First-principles data

Within r²SCAN, hexagonal SnC [P-6m2] is found to have a near-Fermi-level density of states (DOS, window half-width ≈ 0.2 eV) of 0.444 states/eV per atom and a mean Fermi velocity ⟨vF⟩ of 8.237 10⁵ m/s. Within WC, trigonal Cu2NiCo2 [P3m1] (uniaxial strain ∥ [0001]: +1.5%) is found to have a near-Fermi-level density of states (DOS, window half-width ≈ 0.2 eV) of 0.841 states/eV per atom, an electron spin polarization in an energy window around EF of -60.07 % and a largest atomic spin magnetic moment of 1.676 μ_B. orthorhombic Nb2TaZrN4 [Pmm2] ((001)-plane biaxial strain: -3%) was studied in GGA-PBEsol, where its near-Fermi-level density of states (DOS, window half-width ≈ 0.2 eV) equals 0.298 states/eV per atom, its strain-induced change in total energy equals 42.23 meV atom⁻¹ and its avg. in-plane stress (+ = tension) equals -21.94 GPa. Within GGA-PBEsol, orthorhombic Ag2Mg [Cmcm] (at 8 GPa) is found to have a near-Fermi-level density of states (DOS, window half-width ≈ 0.2 eV) of 0.304 states/eV per atom. Within GGA-PBEsol, orthorhombic CoRhLu [Imma] is found to have a near-Fermi-level density of states (DOS, window half-width ≈ 0.2 eV) of 1.067 states/eV per atom, an electron spin polarization in an energy window around EF of -22.13 %, an isotropic shear modulus μ (Hill approximation) of 59.60 GPa, a modulus of elasticity (Hill average) of 157.0 GPa, a largest atomic spin magnetic moment of 0.664 μ_B and a VRH Poisson's ratio of 0.317. D019 GaTi3 was studied in GGA-PBEsol (remark: doubtful), where its near-Fermi-level density of states (DOS, window half-width ≈ 0.2 eV) equals 0.742 states/eV per atom. Within GGA-PBEsol, monoclinic Sn2CuAg5 [Pm] (+1% axial strain along [100] at fixed cross-section) is found to have a near-Fermi-level density of states (DOS, window half-width ≈ 0.2 eV) of 0.272 states/eV per atom, a strain-induced change in total energy of 0.779 meV atom⁻¹ and a uniaxial stress (tension positive) of 1.397 GPa. Within rSCAN, hexagonal TiTa2N3 [P-6m2] (at 4 GPa) is found to have a near-Fermi-level density of states (DOS, window half-width ≈ 0.2 eV) of 0.391 states/eV per atom.